DFT results

HSE06 hybrid DFT predicts that Li3OCl (Pm-3m) has a calculated Eg (direct) of 6.43 eV, a mass density of 2.11 g/cm3 and a ΔE vs. competing phases of 29 meV/atom. DFT (PBE) gives CrMoCl6 (P-31m) a calculated Eg (direct) of 1.30 eV. DFT (PBEsol) gives Ca2Ru3CuGe4 (P-4m2) an ωln of 14.0 meV, a clean-limit London penetration depth of 69 nm, a ξ_clean of 1716 nm and a λ⟨ω²⟩ of 122 meV². r2SCAN meta-GGA predicts that Li2CdGeS4 (Pmn2_1) has an ε_elec from r2SCAN of 4.55.